Computed values

[r2SCAN+rVV10] hydroxylated monoclinic HfO2(-111), with 2.3 terminal OH and 2.3 bridging OH per nm², band of the O-H stretch of hydrogen-bonded OH bonded to two Hf (the higher in wavenumber of 2 such; one mode per cell) at the reacting site after the step O-H* + MoOCl4 → O-MoOCl3* + HCl, 1.3 nm² cell (remark: other bonds also changed, which the equation doesn't show; the product may have lower forms): mean bond length ⟨r⟩ of the stretching bonds = 0.980 Å, longitudinal Cartesian force constant between the bonded atoms = 40.8 eV/Å², H-bond length d(H···O) = 1.92 Å
[HSE06 ΔSCF on r2SCAN+rVV10 geometries] adsorbate-free Ge(100) with buckled Ge-Ge dimers in a p(2×2) arrangement, N atom (in C8H24N4Ta; bonded to 2 C and Ta, and to Ge of the surface) of the adsorbed product of the step Ta(NMe2)5 → Ta(NMe2)4* + NMe2*, θ = 0.78 nm⁻² (remark: not checked against measurements; the product may have lower forms): nitrogen 1s core-level binding-energy shift relative to N bonded to 2 C and Ta in gaseous Ta[N(CH3)2]5, mean of 5 atoms of this kind = 1.41 eV